* edgarbaileyite (Hg$_{6}$Si$_{2}$O$_{7}$), 300 K: DFT-r2SCAN κ$_{L}$ along a 2.7 W/(m K), lattice thermal conductivity along the b axis 0.89 W/(m K), phonon thermal conductivity parallel to c 0.81 W/(m K)